* gas-phase dissociative ionization e⁻ + GaMeF → GaMe + F⁺ + 2 e⁻: ωB97M-V//ωB97X-D3(BJ) (remark: not checked against measurements) reaction threshold energy from thermochemistry at 0 K 21.40 eV
* the gas-phase dissociative electron attachment e⁻ + TaMeCl4 → TaMeCl3 + Cl⁻: PBE0-D3(BJ)//ωB97X-D3(BJ) (remark: not checked against measurements) reaction threshold energy from thermochemistry at 0 K 0.33 eV
* the gas-phase dissociative ionization e⁻ + CoH(CO)3 → CoH(CO)2 + CO⁺ + 2 e⁻: B2GP-PLYP-D3(BJ)//ωB97X-D3(BJ) (remark: not checked against measurements; the double hybrid and the other functionals disagree) reaction threshold energy from thermochemistry at 0 K 16.57 eV
* dissociative electron attachment to gas-phase Fe(NO)2 forming NO⁻ and Fe(NO): B2GP-PLYP-D3(BJ)//ωB97X-D3(BJ) (remark: not checked against measurements; a ground state's spin is unsure) reaction threshold energy from thermochemistry at 0 K 2.09 eV
* electron-induced dipolar dissociation (DD) of an isolated Zn(OH) molecule into Zn⁺ and [OH]⁻: PBE0-D3(BJ)//ωB97X-D3(BJ) (remark: not checked against measurements) reaction threshold energy from thermochemistry at 0 K 9.49 eV
* gas-phase ion-pair formation e⁻ + MoCpBr → MoCp⁺ + Br⁻ + e⁻: PBE0-D3(BJ)//ωB97X-D3(BJ) (remark: not checked against measurements) reaction threshold energy from thermochemistry at 0 K 7.21 eV
* gas-phase dissociative electron attachment e⁻ + CoCl2(NHMe2) → CoCl(NHMe2) + Cl⁻: r²SCAN-D4//ωB97X-D3(BJ) (remark: not checked against measurements) reaction threshold energy from thermochemistry at 0 K 0.20 eV
* the gas-phase dissociative electron attachment e⁻ + RhH(chd) → RhH⁻ + chd, chd: 1,3-cyclohexadiene: r²SCAN-D4//ωB97X-D3(BJ) (remark: not checked against measurements) reaction threshold energy from thermochemistry at 0 K 1.43 eV
* gas-phase ion-pair formation e⁻ + TiCl4(PMe3) → TiCl4⁻ + PMe3⁺ + e⁻: B2GP-PLYP-D3(BJ)//ωB97X-D3(BJ) (remark: not checked against measurements) reaction threshold energy from thermochemistry at 0 K 6.00 eV
* gas-phase dissociative ionization e⁻ + InMe2(NMe2) → InMe(NMe2) + CH3⁺ + 2 e⁻: ωB97M-V//ωB97X-D3(BJ) (remark: not checked against measurements) reaction threshold energy from thermochemistry at 0 K 12.52 eV
* gas-phase dissociative ionization e⁻ + GaH3(thf) → GaH3 + THF⁺ + 2 e⁻, thf: tetrahydrofuran: CCSD(T)//ωB97X-D3(BJ) (remark: not checked against measurements) reaction threshold energy from thermochemistry at 0 K 10.17 eV
* the gas-phase dissociative electron attachment e⁻ + Si(SiMe3)Cl2 → SiCl2 + SiMe3⁻: CCSD(T)//ωB97X-D3(BJ) (remark: not checked against measurements) reaction threshold energy from thermochemistry at 0 K 0.85 eV